{"compound": "free-standing fluorite (Fm-3m) CeO₂(111) slab with 6 cation layers", "system": "p(1×2), clean surfaces, 2 substitutional La at Ce sites with 1 O vacancy per 102 Å² cell, dopants in the surface cation layer", "method": "PBEsol on r²SCAN+rVV10 geometries", "remark": "not checked against measurements", "solution energy (taking up hexagonal La2O3 and giving off fluorite CeO2) [eV per La]": -0.325, "doping-induced change in the vacuum level difference (dopant-side surface minus opposite surface) [eV]": -0.19}
{"compound": "t-ZrO₂ (101) slab in vacuum (P42/nmc, 6 cation layers)", "system": "indexed on a 3.6 × 3.6 × 5.2 Å cell, with 2 H2O taken up on each face, doped with 2 La for Zr and 1 O vacancy per 45 Å² cell, dopants in the outermost cation layer", "method": "PBEsol on r²SCAN+rVV10 geometries", "remark": "not checked against measurements; includes a lasting rearrangement of the host", "La solution energy with hexagonal La₂O₃ as reactant and monoclinic ZrO₂ as product [eV per La]": -0.703}